Calculated properties

- hafnium titanium palladium antimonide Hf5TiPdSb (space group Pmm2): DFT-r2SCAN mean bond length at the Hf site for 14-fold coordination 3.155 Å